First-principles data

According to PET-MAD-S 1.6 (machine-learned potential), a V(Cu)^0 center in SrMgCu2 in P63/mmc, No. 194 (32-atom cell, chemical potentials of the pure elements) has an energy of formation of 0.4 eV.

According to GGA-PBEsol, a neutral S vacancy in HfGaS in P4/nmm (48-atom cell, from the pure elements) has an energy of formation of 3.9 eV.

At the r2SCAN+D3(BJ) level, a V(N)^0 center (next to 1 B) in Ga2BN3 in Imm2, No. 44 (30-atom cell, chemical potentials of the pure elements) (remark: doubtful: it includes the strain energy of another functional's geometry) shows an energy of formation of 3.8 eV.

At the HSE06+D3(BJ) level, a Se(i)^0 center in Ca2Al2Se5 in P-3m1, No. 164 (36-atom cell, chemical potentials of the pure elements) (remark: doubtful: it includes the strain energy of another functional's geometry) shows an energy of formation of 1.1 eV.

At the r²SCAN level, a V(In)^0 center in InAl3P3Sb in R3m, No. 160 (32-atom cell, chemical potentials of the pure elements) shows an energy of formation of 4.0 eV.

At the r2SCAN+SOC level, a neutral Ga interstitial in In6GaSb7 in P1 (28-atom cell, from the pure elements) (remark: doubtful: it includes the strain energy of another functional's geometry) shows an energy of formation of 1.6 eV.

According to r²SCAN, a neutral F interstitial in Cs2KCrBr6 in Fm-3m (30-atom cell, from the pure elements) has an energy of formation of -1.5 eV.

According to MACE-MPA-0 (machine-learned potential), a Cu(i)^0 center in CuMn2Ge2 in Pmma, No. 51 (30-atom cell, chemical potentials of the pure elements) has an energy of formation of 0.4 eV.